DFT results

[PBEsol] orthorhombic Ba2TeS5 (#35): electron band mass = 0.43 m_e
[rVV10] Ge2SSe (P21/m) (remark: doubtful): electron band mass = 0.31 m_e
[PBE] Y2CoAgBi2 (R3m) (remark: doubtful: the gap is so narrow that the bands may be inverted): electron band mass = 0.05 m_e
[LDA] hexagonal boron nitride (BN) (#187): electron band mass = 0.78 m_e
[BLYP] HfGeZrTiO8 (I-4): electron band mass = 2.76 m_e
[rSCAN] Sn2ZrSeS5, two-dimensional (2D) nanosheet: electron band mass = 0.69 m_e
[revTPSS] willemite-II silicon nitride: electron band mass = 0.60 m_e; vs expt.: Si3N4 (amorphous): electron mass = 0.5 m_e (film, approximate value)
[r2SCAN+D3(BJ)-ATM] monoclinic In2K5Cs7As6 (#6): electron band mass = 0.24 m_e
[r²SCAN] tetragonal WMoCaBaO8 (#82): electron band mass = 2.57 m_e
[LDA] 2H-MoTe2 (P63/mmc), sheet, 2 layers: electron band mass = 0.54 m_e
[PBEsol+D3] trigonal Ga4TeSSe2 (#156): electron band mass = 0.10 m_e
[PBEsol] rhombohedral ScBiSTe2 (#160), two-dimensional (2D) nanosheet, 1 layer thick: electron band mass = 0.15 m_e
[WC] RbKSn2O3 (R-3m): electron band mass = 0.27 m_e
[PBEsol] Na3Li3Cl4I2 (P2/m): electron band mass = 0.40 m_e
[PBE+D3(BJ)] Bi5SbTe9 (Cm), sheet, 1 layer: electron band mass = 0.10 m_e
[r²SCAN] tetragonal InAgCs2Cl2F4 (#139): electron band mass = 0.45 m_e
[PBE] monoclinic InGaScY3N6 (#8) (remark: doubtful): electron band mass = 0.43 m_e
[LDA] monoclinic bismuth tribromide (BiBr3) (#12), two-dimensional (2D) nanosheet, 1 layer thick: electron band mass = 0.55 m_e
[revTPSS] monoclinic Pb5S4Se (#12) (remark: doubtful): electron band mass = 0.14 m_e
[PW91] ScGaAl6N8 (P1): electron band mass = 0.30 m_e
[r2SCAN+D3(BJ)] trigonal Sn2SeS3 (#164), two-dimensional (2D) nanosheet, 2-layer stack: electron band mass = 0.37 m_e
[r²SCAN] rhombohedral Sn3Pt3PdTi4Si (#160): electron band mass = 1.36 m_e
[LDA] Sb2Se3 (Pnma): electron band mass = 0.16 m_e; vs expt.: electron mass = 2.2 m_e
[PBE+D3(BJ)] rhombohedral WSSe (#160), two-dimensional (2D) nanosheet, 2-layer stack (remark: doubtful): electron band mass = 0.68 m_e